{"formula": "non-crystalline Si3N4 with 4.3 surface NH2 and 4.3 surface NH per square nanometer", "case": "reaction [CHO2]* + MoO2Cl2 → Cl* + [CHO2]MoO2Cl at a full inhibitor layer of HCOOH (bound by HCOOH + NH2* → CHO2* + NH3; 4.3 per nm²), less one molecule per cell,, 1.16 nm² cell, gas at 10 Pa", "xc": "transition-state theory on HSE06-D3(BJ)//r²SCAN+rVV10", "remark": "not checked against measurements; an unconfirmed saddle; its edge-sharing tetrahedra may be unusually reactive; one patch of a glass that a learned potential made; the separated products may be too high; the slab has a lower form; with estimated vibrations", "log10 of the net rate per site in s⁻¹ at 250 °C, for this reaction in the absence of competing ones": -4.9, "log10 of the net rate per site in s⁻¹ at 400 °C, for this reaction in the absence of competing ones": -3.7, "log10 of the net rate per site in s⁻¹ at 550 °C, for this reaction in the absence of competing ones": -2.9}
{"formula": "amorphous SiO2 with 4.1 OH per nm²", "case": "reaction [CHO2]* + MoO2Cl2 → Cl* + [CHO2]MoO2Cl at a full inhibitor layer of HCOOH (bound by HCOOH + OH* → CHO2* + H2O; 4.1 per nm²), less one molecule per cell,, 1.45 nm² cell, gas at 10 Pa", "xc": "transition-state theory on optB88-vdW//r²SCAN+rVV10", "remark": "not checked against measurements; one patch of a glass that a learned potential made; the slab has a lower form; with estimated vibrations", "log10 of the net rate per site in s⁻¹ at 250 °C, for this reaction in the absence of competing ones": -6.8, "log10 of the net rate per site in s⁻¹ at 400 °C, for this reaction in the absence of competing ones": -5.5, "log10 of the net rate per site in s⁻¹ at 550 °C, for this reaction in the absence of competing ones": -4.6}
{"formula": "bare Co(0001)", "case": "reaction [C5H7O2]* + HfCl4 → Cl* + [C5H7O2]HfCl3* at a full inhibitor layer of acetylacetone (enol) (bound by Hacac → C5H7O2* + ½ H2; 2.7 per nm²), 1.47 nm² cell, gas at 10 Pa", "xc": "transition-state theory on rev-vdW-DF2//r²SCAN+rVV10", "remark": "not checked against measurements; from a constrained structure, not a true saddle; the product can fall back, so it assumes a further step that takes 1 s; with estimated vibrations", "log10 of the net rate per site in s⁻¹ at 150 °C, for this reaction in the absence of competing ones": -3.4, "log10 of the net rate per site in s⁻¹ at 250 °C, for this reaction in the absence of competing ones": -5.1, "log10 of the net rate per site in s⁻¹ at 350 °C, for this reaction in the absence of competing ones": -6.3}
{"formula": "clean W(110) surface", "case": "reaction HfCp(NMe2)3 → C11H22HfN3* + H* (by C-H scission; HfCp(NMe2)3 = (cyclopentadienyl)tris(dimethylamido)hafnium) at a full inhibitor layer of benzenethiol (bound by PhSH → C6H5* + S* + ½ H2; 2.0 per nm²), 1.48 nm² cell, gas at 10 Pa", "xc": "transition-state theory on optB88-vdW//r²SCAN+rVV10", "remark": "not checked against measurements; a product has no bond to the surface, and might desorb; assumes that the H is carried off; with estimated vibrations", "log10 of the net rate per site in s⁻¹ at 150 °C, for this reaction in the absence of competing ones": -1.9, "log10 of the net rate per site in s⁻¹ at 250 °C, for this reaction in the absence of competing ones": -2.9, "log10 of the net rate per site in s⁻¹ at 350 °C, for this reaction in the absence of competing ones": -3.6}
{"formula": "amorphous HfO2 with 6.7 OH per nm²", "case": "reaction O-H* + HfCl4 → O-HfCl3* + HCl at a full inhibitor layer of aniline (bound by aniline + OH* → C6H6N* + H2O; 4.2 per nm²), less one molecule per cell,, 1.19 nm² cell, gas at 10 Pa", "xc": "transition-state theory on optB88-vdW//r²SCAN+rVV10", "remark": "not checked against measurements; from a constrained structure, not a true saddle; one patch of a glass that a learned potential made; the top may be a constrained point on the way into the layer; with estimated vibrations", "log10 of the net rate per site in s⁻¹ at 150 °C, for this reaction in the absence of competing ones": 3.5, "log10 of the net rate per site in s⁻¹ at 250 °C, for this reaction in the absence of competing ones": 2.6, "log10 of the net rate per site in s⁻¹ at 350 °C, for this reaction in the absence of competing ones": 2.0}
{"formula": "bare TiN(100)", "case": "reaction [C4H10O3Si]H* + MoCl5 → [C4H10O3Si]MoCl4* + HCl at a full inhibitor layer of butyltrihydroxysilane (bound by Si(nBu)(OH)3 → SiC4H11O3* + ½ H2; 5.6 per nm²), 1.78 nm² cell, gas at 10 Pa", "xc": "transition-state theory on r²SCAN+rVV10", "remark": "not checked against measurements; from a constrained structure, not a true saddle; the adsorbed precursor is ionized, so this holds only at about one per cell; the final products' energy is unknown; with estimated vibrations", "log10 of the net rate per site in s⁻¹ at 250 °C, for this reaction in the absence of competing ones": -43.4, "log10 of the net rate per site in s⁻¹ at 400 °C, for this reaction in the absence of competing ones": -34.2, "log10 of the net rate per site in s⁻¹ at 550 °C, for this reaction in the absence of competing ones": -28.4}
{"formula": "clean Ru(0001) surface", "case": "reaction HfCp(NMe2)3 → C11H22HfN3* + H* (by C-H scission; HfCp(NMe2)3 = (cyclopentadienyl)tris(dimethylamido)hafnium) at a full inhibitor layer of pivalic acid (bound by tBuCOOH → C5H9O2* + ½ H2; 3.8 per nm²), less one molecule per cell,, 1.57 nm² cell, gas at 10 Pa", "xc": "transition-state theory on r²SCAN+rVV10", "remark": "not checked against measurements; an unconfirmed saddle; assumes that the H is carried off; the inhibitors move aside, over an unknown barrier; with estimated vibrations", "log10 of the net rate per site in s⁻¹ at 150 °C, for this reaction in the absence of competing ones": -6.1, "log10 of the net rate per site in s⁻¹ at 250 °C, for this reaction in the absence of competing ones": -6.3, "log10 of the net rate per site in s⁻¹ at 350 °C, for this reaction in the absence of competing ones": -6.4}
{"formula": "clean Cu(111) surface", "case": "reaction Ti(NMe2)4 → Ti(NMe2)3* + NMe2* (Ti(NMe2)4 = tetrakis(dimethylamido)titanium), 0.88 nm² cell, gas at 10 Pa", "xc": "transition-state theory on optB88-vdW//r²SCAN+rVV10", "remark": "r2SCAN+rVV10 missed its lab check on sticking probabilities; crowded by its periodic images; the product can fall back, so it assumes a further step that takes 1 s", "log10 of the net rate per site in s⁻¹ at 150 °C, for this reaction in the absence of competing ones": -5.1, "log10 of the net rate per site in s⁻¹ at 250 °C, for this reaction in the absence of competing ones": -7.4, "log10 of the net rate per site in s⁻¹ at 350 °C, for this reaction in the absence of competing ones": -8.9, "log10 of the net rate per site in s⁻¹ at 450 °C, for this reaction in the absence of competing ones": -10.0}